Compound & System & Method & Remark & Result \\
\hline
gas-phase reaction WO2(OH)2 → WO2(OH) + OH & - & ωB97M-V//PBE0-D3(BJ) & not checked against measurements & bond dissociation enthalpy, ΔH_298 487.0 kJ/mol; Gibbs free energy change of the reaction at 298 K and 1 bar 437 kJ/mol; Gibbs free energy change of the reaction at 500 K and 1 bar 403 kJ/mol; Gibbs free energy change of the reaction at 700 K and 1 bar 370 kJ/mol \\
5-layer MoS$_{2}$ slab with the stacking sequence AbA-BcB-CaC-AbA-BcB & stacking notation starts at the bottom, capitals mark anions & optB86b-vdW & not checked against measurements & in-plane lattice parameter a constrained to the monolayer value 3.161 Å; binding energy per pair of adjacent layers 25.23 meV/Å^2; Δφ (electrostatic potential in vacuum, above minus below) -238.2 mV; P_2D (out of plane, positive upward) -2.109 pC/m \\
gas-phase ion-pair formation e⁻ + GeMe3Et → GeMe3⁺ + C2H5⁻ + e⁻ & - & PBE0-D3(BJ)//ωB97X-D3(BJ) & not checked against measurements & 0 K thermochemical threshold energy 9.80 eV \\
loss of one F atom from adsorbed Al(C$_{2}$H$_{5}$)F$_{2}$ to the Al/Ir-terminated IrAl(110) surface, leaving Al(C$_{2}$H$_{5}$)F* and F* & - & RPBE//rev-vdW-DF2 & - & E$_{a}$ from the adsorbed reactant 0.66 eV; transition-state level on the energy profile, with the gas-phase reactant as zero -0.61 eV \\